Calculations on the complex formed by a Mg substitutional on Si and a C substitutional on Si in alpha-quartz silicon(IV) oxide (charge -1, spin 1/2, about C1 symmetry, nucleus: O with 1 Si at 1.66 Å, with the most spin) with hybrid DFT (HSE06) yield an integrated p spin density inside the atomic PAW sphere of 0.721 electrons.
With hybrid DFT (HSE06), we obtain for N on O's site next to a vacancy of O in HfZrO4 (space group Pc) (polar orthorhombic phase, Hf and Zr in alternate (001) planes, charge 0, spin 1/2, on the O site with 1 Hf and 2 Zr at a mean 2.11 Å and the O site with 2 Hf and 2 Zr at a mean 2.19 Å, about C1 symmetry, nucleus: O with 2 Zr at 2.14 to 2.16 Å and 2 Hf at 2.14 to 2.28 Å, 2.16 Å from the atom with the most spin) an integrated p spin density inside the atomic PAW sphere of 0.009 electrons.
Calculations on an O monovacancy in rutile tin(IV) oxide (space group P42/mnm, #136) (charge +1, spin 1/2, about C2v symmetry, nucleus: O with 3 Sn at 2.05 to 2.12 Å, 2.05 Å from the atom with the most spin) with hybrid DFT (HSE06) yield an integrated p spin density inside the atomic PAW sphere of 0.049 electrons.
Calculations on C on O's site in HfO2 (space group Pca21) (charge -1, spin 1/2, on the O site with 4 Hf at a mean 2.18 Å, about C1 symmetry, nucleus: O with 3 Hf at 2.09 to 2.12 Å, 4.26 Å from the atom with the most spin) with hybrid DFT (HSE06) (remark: the electron may be partly the host's own) yield an integrated p spin density inside the atomic PAW sphere of 0.013 electrons.
Calculations on a vacancy of Ti in rutile TiO2 (space group P42/mnm) (charge 0, spin 1, about C1 symmetry, nucleus: O with 1 O at 1.21 Å and 2 Ti at 2.41 to 2.61 Å, 1.21 Å from the atom with the most spin) with hybrid DFT (HSE06) (remark: the state is in doubt) yield an integrated p spin density inside the atomic PAW sphere of 0.678 electrons.
Calculations on C on O's site next to F on O's site in beta-Ga2O3 (space group C2/m) (charge 0, spin 1/2, on the O site with 3 Ga at a mean 1.91 Å and the O site with 3 Ga at a mean 1.87 Å, about C1 symmetry, nucleus: O with 3 Ga at 1.80 to 1.98 Å, 2.89 Å from the atom with the most spin) with hybrid DFT (HSE06) (remark: this charge is never the stable one) yield an integrated p spin density inside the atomic PAW sphere of 0.024 electrons.
Calculations on interstitial N in wurtzite ZnO (space group P63mc) (charge +1, spin 1, about Cs symmetry, nucleus: O with 1 N at 1.25 Å and 2 Zn at 2.11 to 2.13 Å, 1.25 Å from the atom with the most spin) with hybrid DFT (HSE06) yield an integrated p spin density inside the atomic PAW sphere of 0.470 electrons.
With hybrid DFT (HSE06), we obtain for Al on Si's site next to a vacancy of O in Si2N2O (space group Cmc21) (charge 0, spin 1/2, about C1 symmetry, nucleus: N with 3 Si at 1.71 to 1.74 Å, 1.71 Å from the atom with the most spin, the 2nd highest in isotropic coupling's size of 3 such) (remark: this charge is never the stable one) an integrated p spin density inside the atomic PAW sphere of 0.049 electrons.
Calculations on a Si monovacancy in β-trisilicon tetranitride (charge -3, spin 1/2, about Cs symmetry, nucleus: N with 2 Si at 1.65 to 1.66 Å, with the most spin) with hybrid DFT (HSE06) yield an integrated p spin density inside the atomic PAW sphere of 0.494 electrons.
Calculations on a N substitutional on O in α-quartz germanium(IV) oxide (charge 0, spin 1/2, about C1 symmetry, nucleus: O with 2 Ge at 1.74 to 1.75 Å, 2.89 Å from the atom with the most spin) with hybrid DFT (HSE06) yield an integrated p spin density inside the atomic PAW sphere of 0.018 electrons.
Calculations on the complex formed by O in an interstitial position and O in an interstitial position in 4H-carborundum (4H polytype, charge -1, spin 1/2, about C1 symmetry, nucleus: O with 3 Si at 1.75 to 1.91 Å, part of the defect, 2.1 Å from the atom with the most spin) with hybrid DFT (HSE06) (remark: this charge is never the stable one) yield an integrated p spin density inside the atomic PAW sphere of 0.259 electrons.
With hybrid DFT (HSE06), we obtain for Ni on In's site in bixbyite In2O3 (space group Ia-3) (charge -1, spin 1, on the In site with 6 O at a mean 2.18 Å, about S6 symmetry, nucleus: O with 3 In at 2.11 to 2.19 Å and 1 Ni at 2.15 Å, 2.15 Å from the atom with the most spin, mean of 6 alike) an integrated p spin density inside the atomic PAW sphere of 0.028 electrons.
With hybrid DFT (HSE06), we obtain for a Zn substitutional on Al in α-aluminum(III) oxide (charge 0, spin 1/2, about C1 symmetry, nucleus: O with 3 Al at 1.85 to 1.96 Å and 1 Zn at 1.92 Å, 3.94 Å from the atom with the most spin) an integrated p spin density inside the atomic PAW sphere of 0.151 electrons.
With hybrid DFT (HSE06), we obtain for the complex formed by a Zn-on-Ga antisite and a Zn-on-Ga antisite in indium gallium zinc oxide (InGaZnO4) (space group P2/m, #10) (Ga and Zn ordered in rows, charge -1, spin 1/2, about Cs symmetry, nucleus: O with 1 Ga at 1.88 Å and 2 Zn at 1.94 to 1.97 Å, 2.81 Å from the atom with the most spin, mean of 2 alike) an integrated p spin density inside the atomic PAW sphere of 0.032 electrons.
With hybrid DFT (HSE06), we obtain for the complex formed by H in an interstitial position and a N substitutional on O in monoclinic zirconium(IV) oxide (charge +1, spin 1/2, on the O site with 3 Zr at a mean 2.09 Å, about C1 symmetry, nucleus: N with 1 H at 1.03 Å and 3 Zr at 2.21 to 2.37 Å, part of the defect and with the most spin) (remark: this charge is never the stable one) an integrated p spin density inside the atomic PAW sphere of 0.521 electrons.
Calculations on a Ga-on-N antisite in hexagonal gallium mononitride (charge +3, spin 1/2, about Cs symmetry, nucleus: N with 4 Ga at 1.85 to 1.97 Å, 3.49 Å from the atom with the most spin, mean of 2 alike) with hybrid DFT (HSE06) (remark: this charge is never the stable one) yield an integrated p spin density inside the atomic PAW sphere of 0.019 electrons.